{"compound": "splitting of W(C2H5)F2* into co-products WF2* and C2H5* on the (110) face of tungsten", "method": "harmonic transition-state theory on r²SCAN+rVV10//rev-vdW-DF2", "remark": "the same calculation in rev-vdW-DF2 missed its lab check on barriers", "200 °C forward rate constant, log10(k/s⁻¹)": 7.0, "300 °C forward rate constant, log10(k/s⁻¹)": 8.1, "400 °C forward rate constant, log10(k/s⁻¹)": 8.8, "lg(k_rev/s⁻¹) at 300 °C, site-normalised, unit coverages": 4.2}
{"compound": "O-enriched TiN(001)/monoclinic HfO2(010)/TiN(001) heterostructure (O excess of 3.7 nm⁻²)", "system": "N atom (bonded to 6 Ti at 2.10 to 2.14 Å; 3.0 Å from the defect's centre; 2.1 Å into the electrode from the electrode's outer plane) at O on N's site (4.2 Å into the electrode from the electrode's outer plane) in a stack", "method": "r2SCAN meta-GGA", "remark": "one small model of the interface", "net atomic charge of N from Bader analysis of the ground state [e]": -1.82}
{"compound": "anatase polymorph of TiO2 doped substitutionally with 1 Gd (for Ti) and interstitially with 1 H per 8 formula units", "system": "lowest in energy of the arrangements tried, cell shape and volume relaxed, space group P1, parent anatase cell axes with a ≤ b", "method": "r²SCAN+rVV10", "remark": "not checked against measurements; includes local shifts around the defects", "average polar displacement of Ti along a [Å]": 0.021, "average polar displacement of Ti along b [Å]": 0.040, "average c-axis polar displacement of titanium atoms [Å]": 0.045}
{"compound": "rhombohedral Bi2Te3", "space_group": "R-3m", "system": "Ga_Bi center", "method": "r²SCAN+rVV10 with HSE06 band edges", "remark": "such peaks were too low in GaN; this method missed its lab check on levels", "PL band maximum ħω_max for radiative capture of a VBM hole in charge state -2 [eV]": 0.53}
{"compound": "amorphous In-Ga-Zn-O (In:Ga:Zn = 10:1:1)", "system": "O atom (bonded to 3 In at 2.04 to 2.10 Å) (the lower in coupling of 2 such), quenched, defect-free, sample ID 4", "method": "r2SCAN meta-GGA", "remark": "such values missed their lab check; a learned potential made the glass", "¹⁷O QCC (C_Q) [MHz]": 4.52, "electric-field-gradient (EFG) asymmetry η": 0.31}
{"compound": "the gas-phase dissociation ReO2(OMe) → ReO2 + OCH3", "method": "r²SCAN-D4//ωB97X-D3(BJ)", "remark": "not checked against measurements", "bond dissociation energy D_0 [eV]": 4.71}
{"compound": "SiFI2* ⟶ SiFI* + I* at the Si-terminated (011) facet of IrSi (lattice constants b < a < c)", "method": "harmonic transition-state theory on r²SCAN+rVV10//rev-vdW-DF2", "remark": "the same calculation in rev-vdW-DF2 missed its lab check on barriers; the saddle has no imaginary mode on a rigid slab", "200 °C forward rate constant, log10(k/s⁻¹)": 11.0, "300 °C forward rate constant, log10(k/s⁻¹)": 11.2, "400 °C forward rate constant, log10(k/s⁻¹)": 11.4, "lg(k_rev/s⁻¹) at 300 °C, site-normalised, unit coverages": 4.7}
{"compound": "non-crystalline InGaZnO4", "system": "96 O atoms, quenched, defect-free, sample ID 8", "method": "HSE06 on r²SCAN geometries", "remark": "such values missed their lab check; a learned potential made the glass", "all-site mean magnitude of C_Q (e²qQ/h) for ¹⁷O [MHz]": 3.77, "mean absolute value of C_Q (e²qQ/h) for ¹⁷O at the 48 sites bound to 3 metal centres [MHz]": 4.80, "mean absolute value of C_Q (e²qQ/h) for ¹⁷O at the 47 sites bound to 4 metal centres [MHz]": 2.66}